DFT results

1. NaMgBN2 (I-4m2, no. 119), ε_[001] = -0.75%, uniaxial: SevenNet-l3i5 (machine-learned potential) elastic strain energy 0.161 meV atom⁻¹, tension-positive uniaxial stress -0.451 GPa
2. Rb4LiI5 (R-3m, no. 166): PBEsol shear modulus (VRH average) 4.02 GPa, VRH Young's modulus 10.89 GPa, stiffness matrix element C11 14.65 GPa, stiffness matrix element C12 10.73 GPa, stiffness matrix element C13 10.76 GPa